According to HISS, C-site Si near the boundary between SiO₂ and polar-face 4H-SiC (3.0 Å inside 4H-SiC from interface 2, where its C face (0001̄) meets SiO₂, site bonded to 4 Si) (remark: one site in one model; one charge is only metastable; the same calculation in HSE06 missed its lab check) has a transition level above valence band of 4H-SiC (0/-1) of 3.93 eV.